DFT results

Task: estimate the r2SCAN result for ordered Ge₁.₅Si₁.₅C₂ in Imm2, No. 44.
Answer: lattice parameter a 3.268 angstrom, lattice parameter b 3.302 angstrom and c-axis lattice parameter 23.82 angstrom

Task: estimate the r2SCAN result for Ir at the Mn position (IrMn) (next to 3 Al and 9 Mn) in gamma2-Mn₅Al₈ in R3m, No. 160 (1/10 substitution) (remark: doubtful).
Answer: lattice parameter a 12.90 angstrom, c-axis lattice parameter 7.962 angstrom and ΔV/V (per-atom volumes) 2.776 %

Task: estimate the r2SCAN result for Ru at the Rh position (RuRh) in skutterudite rhodium triarsenide (1/8 substitution).
Answer: lattice parameter a 8.498 angstrom, average distance from the impurity site to the 6 nearest atoms 2.435 angstrom and ΔV/V (per-atom volumes) -0.069 %

Task: estimate the r2SCAN result for ordered CaPt₂Sn₀.₅Si₁.₅ in P4̄m2, No. 115.
Answer: lattice parameter a 4.281 angstrom and c-axis lattice parameter 10.13 angstrom